When the band of the O-H stretch of hydrogen-bonded OH bonded to Si (the highest in wavenumber of 3 such; one mode per cell) at the reacting site after the step O-H* + Si(nPr)(OMe)3 → O-Si(nPr)(OMe)2* + MeOH on (101) surface of α-cristobalite SiO2 with 4.9 Q³ silanols/nm² (lateral cell size 1.6 nm²) is calculated with DFT (PBEsol) (remark: such values missed their lab check in r2SCAN+rVV10; the product may have lower forms), the vibrational frequency in the harmonic approximation is 3378 cm⁻¹.

We ran r2SCAN+rVV10 on the band of the bend of SiH bonded to Ge and two Si (mixed with the bend of SiH bonded to three Si; 2 modes per cell) at the reacting site after the step SiH2Cl2(g) → SiHCl2* + H* (at two bonded surface atoms (bare Ge and bare Ge)) on Si(110) surface with all other sites capped by H (lateral cell size 1.3 nm²) (remark: the product may have lower forms) and found that its intensity-weighted harmonic frequency ΣI_iω_i/ΣI_i is 629 cm⁻¹.

When a pair made of a P-for-Si substitution and O in an interstitial position in β-silicon nitride (charge -1, Cs symmetry, local vibrational mode: the 2nd highest of 2 found about its light atoms, mostly of atoms other than the defect's P and O, in a phonon gap) is calculated with HSE06 at r2SCAN's lattice (remark: its lab check passed, but had no case like this), the vibrational frequency in the harmonic approximation is 803 cm⁻¹.

We ran RPBE at r2SCAN's lattice on H in an interstitial position in β-silicon carbide (3C polytype, charge +1, Cs symmetry, local vibrational mode: the 2nd highest of 2, a bend or wag of H across its bond to C) and found that its vibrational frequency in the harmonic approximation is 923 cm⁻¹.